DFT results

- La2Co2O5 (space group Pnma): r2SCAN+U bulk modulus K 118 GPa
- tetragonal Nb₅MoGa₂ (space group P-4m2): r2SCAN bulk modulus K 182 GPa
- tetragonal YCoNiSi₂ (space group I-4m2): PBEsol bulk modulus K 150 GPa
- monoclinic K₂Mg₃Te₄ (space group Cm): r2SCAN+rVV10 bulk modulus K 18 GPa
- orthorhombic Ni₃Ge₂ (space group Pnma): r2SCAN bulk modulus K 173 GPa
- hexagonal Mg₃GaO₂ (space group P6₃/mmc): r2SCAN bulk modulus K 110 GPa
- trigonal Sc₄Hf₂Tc₃Al₃ (space group P-3m1): r2SCAN bulk modulus K 116 GPa
- cubic SrCa₃O₄ (space group Pm-3m): r2SCAN bulk modulus K 110 GPa
- monoclinic Nb₂O₃ (space group C2/c): r2SCAN bulk modulus K 232 GPa
- rhombohedral SnS₂ (space group R-3m): r2SCAN+rVV10 bulk modulus K 36 GPa; vs measured: SnS2 (P-3m1): bulk modulus 27.9 GPa
- rhombohedral ZnAlAsS (space group R3m): r2SCAN bulk modulus K 74 GPa
- Li2Ca3Sc4O8 (space group P-3m1): r2SCAN bulk modulus K 143 GPa